First-principles data

Sc2HfCo5B2 (P4/mbm) was studied in r²SCAN, where its saturation magnetisation μ_0M_s equals 0.028 T and its spin polarization at E_F equals 5 %.
RbNiSbF6 (P3) was studied in r2SCAN+U, where its saturation magnetisation μ_0M_s equals 0.15 T.
Within r²SCAN, LiBa₃RhO₆ (#15) is found to have a saturation magnetisation μ_0M_s of 0.14 T.
ZrMnZn₁₇ (#160) was studied in r²SCAN, where its saturation magnetisation μ_0M_s equals 0.17 T and its spin polarization at E_F equals -2 %.
(NH4)2VOF4 (Pna21) was studied in r2SCAN+U+rVV10, where its saturation magnetisation μ_0M_s equals 0.092 T.
Within r2SCAN+U+rVV10, NaBiVCl₆ (#163) is found to have a saturation magnetisation μ_0M_s of 0.15 T.
Within r2SCAN+U, Ni3Mn3Te2O16 (Cm) is found to have a saturation magnetisation μ_0M_s of 0.40 T.
Within r²SCAN, MnRh₄Al₃ (#47) is found to have a saturation magnetisation μ_0M_s of 0.50 T and a spin polarization at E_F of 23 %.
Within r²SCAN, FeAu (P4/mmm) is found to have a saturation magnetisation μ_0M_s of 1.21 T and a spin polarization at E_F of -51 %.
Within r2SCAN+U, NiFeCrO₄ (#4) is found to have a saturation magnetisation μ_0M_s of 0.48 T. In the lab, NiFeCrO4 (Fd-3m) shows a saturation moment per atom of 0.11 μB (per formula unit, saturation at 0 K, magnetization).
Within r2SCAN+rVV10, LiSrPuSe3 (P21/m) is found to have a saturation magnetisation μ_0M_s of 0.36 T.
Zr₂VAl (#123) was studied in r²SCAN, where its saturation magnetisation μ_0M_s equals 0.29 T and its spin polarization at E_F equals -70 %.
CeAsSe (#62) was studied in r²SCAN, where its saturation magnetisation μ_0M_s equals 0.15 T and its spin polarization at E_F equals 85 %.
NbMnCo₂ (#123) was studied in r²SCAN, where its saturation magnetisation μ_0M_s equals 1.30 T and its spin polarization at E_F equals 71 %.
Within r²SCAN, Pd₂RhO₄ (#12) is found to have a saturation magnetisation μ_0M_s of 0.15 T and a spin polarization at E_F of -40 %.
Sr₂VO(AsO₄)₂ (#9) was studied in r2SCAN+U, where its saturation magnetisation μ_0M_s equals 0.064 T.
V5CrRu6 (Cmmm) was studied in r²SCAN, where its saturation magnetisation μ_0M_s equals 0.43 T and its spin polarization at E_F equals 64 %.
NiIrZnIn (#216) was studied in r²SCAN, where its saturation magnetisation μ_0M_s equals 0.058 T and its spin polarization at E_F equals 0.0 %.
Mg3OsO6 (R-3) was studied in r²SCAN, where its saturation magnetisation μ_0M_s equals 0.22 T and its spin polarization at E_F equals 100 %.
Ca₂ScTcO₆ (#14) was studied in r²SCAN, where its saturation magnetisation μ_0M_s equals 0.20 T and its spin polarization at E_F equals 100 %.
TaMoSe2S2 (P-6m2) was studied in r2SCAN+rVV10, where its saturation magnetisation μ_0M_s equals 0.055 T and its spin polarization at E_F equals -45 %.
MgCo₄Al₈ (#139) was studied in r²SCAN, where its saturation magnetisation μ_0M_s equals 0.10 T and its spin polarization at E_F equals -27 %.
Within r²SCAN, MnCo₂Pt₉ (#123) is found to have a saturation magnetisation μ_0M_s of 0.72 T and a spin polarization at E_F of 6 %.
Cs₃TiF₆ (#71) was studied in r2SCAN+U, where its saturation magnetisation μ_0M_s equals 0.053 T.